HSE06+D3 predicts that Zr<sub>2</sub>PtS<sub>6</sub> (#164) (+3% uniaxial strain along [1-100]) has a theoretical bandgap energy of 1.28 eV.
HSE06 predicts that Fe2NiPb (F-43m) (remark: doubtful: the run may have ended in a false, metastable or unconverged electronic or spin state; without LO-TO splitting) has a highest-frequency Γ mode without LO–TO splitting of 177 1/cm.
HSE06 predicts that Mg2HgZn5Se8 (P3m1) (+3% uniaxial strain along [11-20]) has a theoretical bandgap energy of 1.44 eV.
LDA gives AgCo<sub>4</sub>Sn (#216) a density of states within about 0.2 eV of the Fermi energy of 1.582 states/eV per atom, a spin polarization near E<sub>F</sub> of -63.57 % and a largest atomic spin magnetic moment of 1.417 μB.
r²SCAN predicts that TiTa4Mo (C2/m) (+0.75% uniaxial strain along [100]) (remark: without LO-TO splitting) has a highest-frequency Γ mode without LO–TO splitting of 242 1/cm.
MACE-MPA-0 (machine-learned potential) predicts that Nb<sub>4</sub>B<sub>2</sub>SnS (#187) has a VRH shear modulus G of 91.09 GPa, a Hill Young's modulus E<sub>H</sub> of 226.1 GPa, a c<sub>11</sub> of 253.8 GPa, a c<sub>12</sub> of 74.36 GPa, a c<sub>13</sub> of 101.9 GPa and a c<sub>33</sub> of 245.6 GPa.
WC predicts that Zr<sub>2</sub>CrZn<sub>3</sub> (#166) has a net magnetization of 0.00 μ_B/atom.
PET-MAD-S 1.6 (machine-learned potential) predicts that GaAl<sub>6</sub>N<sub>3</sub>P<sub>4</sub> (#160) has a heat of formation of -0.66 eV per atom.
r²SCAN gives Y<sub>2</sub>In<sub>2</sub>SeS<sub>5</sub> (#1) an average ε<sub>∞</sub> of 6.990 and a polarization-averaged long-wavelength refractive index of 2.644.
HSE06 gives SrO<sub>2</sub> (#71) (at 10 GPa) a theoretical bandgap energy of 4.46 eV.
PET-MAD-S 1.6+D3(BJ) (machine-learned potential) predicts that MoWS<sub>2</sub>Se<sub>2</sub> (#8) has a highest zone-center phonon frequency of the computed cell of 410.5 1/cm and an E<sub>mix</sub> (ref. MoSSe and WSSe, both Cm) of -0.429 meV/atom.
G0W0+BSE gives Li3AgCl4 (R3m) a binding energy E<sub>bind</sub> of the lowest momentum-direct exciton of 1.169 eV, a lowest bright exciton energy of 4.375 eV and a n<sub>BSE</sub>(589 nm) of 1.677.